DFT results

Task: estimate the r²SCAN result for cadmium beryllium sulfide (Cd3BeS4) (No. 121).
Answer: electron band mass 0.22 m_0

Q: What does r²SCAN give for dysprosium platinum arsenide (DyPtAs) (No. 194)?
A: The average imaginary part of the interband relative permittivity (800–2500 nm) is 23.

Q: What does r²SCAN give for Cu3Ag (C2/m)?
A: The volume-specific absorption cross-section σ_abs/V of a small sphere in H₂O (400–700 nm) is 30 μm²/μm³ and the volume-specific absorption cross-section σ_abs/V of a small sphere in H₂O (700–1350 nm) is 1.1 μm²/μm³.

Q: What does r²SCAN give for Sc2MgZn (P4/mmm)?
A: The principal component of the electric field gradient at the scandium site is 0.23 ×10²¹ V/m², the EFG asymmetry (Sc) is 0.00, the Sc quadrupolar coupling magnitude is 1.20 MHz, the highest zero-field quadrupole resonance frequency of the Sc nuclei is 0.257 MHz, the principal component of the electric field gradient at the magnesium site is -0.11 ×10²¹ V/m² and the EFG asymmetry (Mg) is 0.00.

Task: estimate the r²SCAN result for palladium cadmium selenide (Pd5CdSe) (No. 123).
Answer: interband imaginary permittivity ε″ at 3 eV 11 and interband imaginary permittivity ε″ at 5 eV 5.0

Task: estimate the r2SCAN+rVV10 result for C24H36N2O6S2 (No. 2).
Answer: S quadrupolar coupling magnitude 0.940 MHz and highest zero-field quadrupole resonance frequency of the S nuclei 0.475 MHz

Task: estimate the r²SCAN result for magnesium zinc chromium nitride (MgZn2CrN4) (No. 31).
Answer: hole effective mass along the b axis 0.92 m_0, mh* along a 1.2 m_0 and effective mass of holes in the c direction 2.1 m_0

Task: estimate the r²SCAN result for Ni7SiAs2P2 (I4/mmm).
Answer: principal component of the electric field gradient at the phosphorus site -4.47 ×10²¹ V/m² and EFG asymmetry (P) 0.00

Task: estimate the r²SCAN result for sodium holmium sulfide (NaHoS2) (No. 166).
Answer: average Na Bader charge 0.87 e, average Ho Bader charge 1.97 e and average S Bader charge -1.42 e

Q: What does r²SCAN give for intermetallic La2Pd4In5 (No. 69)?
A: The average volume per atom is 22.8 A^3/atom.

Task: estimate the r²SCAN result for intermetallic Sc3Ni8Ag (No. 160).
Answer: minimum Ni–Ni interatomic distance 2.38 Å, dNN(Sc–Ni) 2.73 Å and dNN(Ni–Ag) 2.80 Å

Task: estimate the r2SCAN+rVV10 result for ordered CaBr0.5Cl1.5 (No. 166).
Answer: electron band mass 0.86 m_0

Task: estimate the r²SCAN result for calcium copper silicide (Ca3Cu2Si3) (No. 63).
Answer: shear modulus G 35.9 GPa, E-modulus 89.8 GPa, Poisson's ratio (μ) 0.25, theoretical density 3.29 g/cm^3, incompressibility K 58.6 GPa and universal anisotropy factor AU 0.57

Task: estimate the HSE result for NaLiCO3 (P1).
Answer: theoretical bandgap energy 6.65 eV

Task: estimate the r²SCAN result for Hf2Ni4GaAl (P-3m1).
Answer: average Hf Bader charge 1.69 e, average Ni Bader charge -1.26 e, average Ga Bader charge 0.01 e and average Al Bader charge 1.66 e

Task: estimate the r²SCAN result for strontium ruthenium antimonide (SrRu2Sb2) (No. 139).
Answer: average Sr Bader charge 1.43 e, average Ru Bader charge -0.56 e and average Sb Bader charge -0.16 e